pristine (100) facet of Cu, ordered monolayer of the carboxylic acid C8H8O2 (R-COOH → RCOO* + ½ H2, R = benzyl), molecular coverage 5.26 nm⁻², 2 per periodic cell by rev-vdW-DF2 -> ⟨N_bonds⟩ (molecule–surface) 2.5 per molecule, average distance from the adsorbate's O to the surface Cu atoms it is bonded to 2.03 Å
tetragonal SrTiO3(001) (SrO termination), clean at the outset, carrying 7.4 adsorbed HBr per nm², surface unit cell of 1.21 nm² by r²SCAN+rVV10 (remark: a rebuilt layer, which a real surface needn't reach) -> mean Bader atomic charge q_B of added Br bonded to 2 neighboring Sr, one or more of them over 0.6 Å higher than the Br -0.79 e, d_avg(Br–Sr) for introduced Br bound to 2 Sr (the highest of them more than 0.6 Å above that Br) 3.039 Å
gas-phase dissociation LaCl3(OMe2) → LaCl2(OMe2) + Cl by CCSD(T)//ωB97X-D3(BJ) (remark: not checked against measurements) -> BDE at 0 K 5.52 eV
orthorhombic antipolar HfO2 (space group No. 61, Pbca) containing yttrium on 6.25% and molybdenum on 3.12% of its cation sites, unstressed, disorder represented by a single Hf29Y2MoO64 quasirandom cell by DFT (PBEsol) (remark: not checked against measurements) -> shortest pseudocubic lattice parameter 5.005 Å, intermediate pseudocubic lattice constant 5.060 Å, pseudocubic long-axis length 5.226 Å
otherwise hydrogen-covered silicon (001)-(2×1) surface, reaction H2Se(g) → SeH* + H* (dissociative adsorption) at neighbouring atoms of two dimers in one row (bare Si and bare Si), surface cell area 2.36 nm² by r²SCAN+rVV10 (remark: this method missed its lab check on barriers; no saddle was found; the barrier from the intact adsorbed state is unknown) -> E_a (relative to the path's starting point) 0.00 eV
In-Zn-O in the amorphous phase (In:Zn at. ratio 1:3), Zn atom (bonded to 4 O; 2.71 Å from the defect) at an O vacancy (charge +2; the missing O was bonded to 1 In and 3 Zn; nearest metals Zn at 2.3 Å, In at 2.3 Å, Zn at 2.6 Å, Zn at 2.7 Å and Zn at 2.7 Å) by r2SCAN meta-GGA (remark: such values missed their lab check; a learned potential made the glass) -> C_Q (e²qQ/h) of ⁶⁷Zn 20.7 MHz, electric field gradient asymmetry parameter 0.16
bare Ir(111), Cu atom (in C5H7CuO2; bonded to 2 O, and to 3 Ir of the surface) of the adsorbed product of the step Cu(acac)2 → Cu(acac)* + acac*, coverage 0.98 per nm² by r²SCAN ΔSCF on r²SCAN+rVV10 geometries (remark: not checked against measurements; the product may have lower forms; less sure for a transition metal in a compound) -> core-level Cu 2p3/2 binding-energy shift (relative to Cu bonded to 2 O and 2 C in gaseous Cu(hfac)(vtms), after adding the adsorbate-free surface's work function) -2.48 eV, initial-state part of the Cu 2p3/2 shift (relative to Cu bonded to 2 O and 2 C in gaseous Cu(hfac)(vtms), after adding the adsorbate-free surface's work function) 0.92 eV, final-state (screening) part of the Cu 2p3/2 shift (relative to Cu bonded to 2 O and 2 C in gaseous Cu(hfac)(vtms), after adding the adsorbate-free surface's work function) -3.40 eV
MoCl5* + H* → MoCl4* + HCl* step on the (110) facet of tetragonal-phase MoSi2 with Mo/Si termination by optB88-vdW//rev-vdW-DF2 (remark: the same calculation in rev-vdW-DF2 missed its lab check; the saddle is only one stage's, and another may be higher; DFT didn't follow the whole path) -> ΔE‡ from the separately adsorbed reactants 1.99 eV